Within r²SCAN, Y2HfSi2 (P4/mbm) is found to have an average partial charge on yttrium by Bader partitioning of 1.52 e, an average partial charge on hafnium by Bader partitioning of 0.55 e and an average partial charge on silicon by Bader partitioning of -1.80 e. SrFeRhGe2 (I-4m2) was studied in r²SCAN, where its maximum sphere-projected spin moment equals 2.65 Bohr magnetons. SrTaNbIr2 (I-4m2) was studied in r²SCAN (remark: metallic, and in good metals electrons carry most of the heat), where its K/G equals 2.42, its speed of longitudinal sound waves equals 4.35 km s⁻¹, its transverse sound velocity equals 2.24 km s⁻¹, its average sound velocity equals 2.51 km s⁻¹, its Debye temperature θ_D equals 270 K and its κ_ph,min equals 0.64 W m-1 K-1. Within r²SCAN, CaMgIn2 (P4/mmm) is found to have an average partial charge on calcium by Bader partitioning of 1.27 e, an average partial charge on magnesium by Bader partitioning of 1.21 e and an average partial charge on indium by Bader partitioning of -1.24 e. EuAl2 (Fd-3m) was studied in r²SCAN, where its N(E_F) equals 0.75 per eV per atom. Within r²SCAN, SrGa2Al2 (I4/mmm) is found to have an absolute value of eQV_zz/h at the gallium nucleus of 2.72 MHz, a max. NQR freq. (Ga) of 1.36 MHz, a main component V_zz of the EFG tensor at Al of -1.60 ×10²¹ V/m², an Al quadrupolar asymmetry parameter η_Q of 0.00, an absolute value of eQV_zz/h at the aluminum nucleus of 5.68 MHz and a max. NQR freq. (Al) of 1.70 MHz. Within r²SCAN, Sc2MgNi2 (P4/mbm) is found to have a single-crystal elastic constant C11 of 110 GPa, a single-crystal elastic constant C12 of 88.6 GPa, a single-crystal elastic constant C13 of 75.3 GPa, a single-crystal elastic constant C33 of 114 GPa, a single-crystal elastic constant C44 of 37.1 GPa and a single-crystal elastic constant C66 of 35.5 GPa. AuVS2 (R-3m) was studied in r²SCAN, where its absolute local spin moment on V including SOC equals 1.59 Bohr magnetons.